## CrCsCuF₆ in Imma, #74
r2SCAN+U results
remark: elastically unstable
44 component of the elastic stiffness tensor in Voigt notation: -1.5 GPa
55 component of the elastic stiffness tensor in Voigt notation: 28.0 GPa
66 component of the elastic stiffness tensor in Voigt notation: 14.7 GPa